Simulation summary

According to DFT-r2SCAN, Al₃La₃Zn₂ [Cmcm, #63] has a second-order elastic constant C44 of 22.5 GPa, a second-order elastic constant C55 of 53.5 GPa and a second-order elastic constant C66 of 36.9 GPa.
According to DFT-r2SCAN, AsO₃Sc [C2/c, #15] has a second-order elastic constant C44 of 50.3 GPa, a second-order elastic constant C55 of 56.6 GPa, a second-order elastic constant C66 of 36.4 GPa, a second-order elastic constant C15 of -4.9 GPa, a second-order elastic constant C25 of 12.4 GPa and a second-order elastic constant C35 of -12.6 GPa.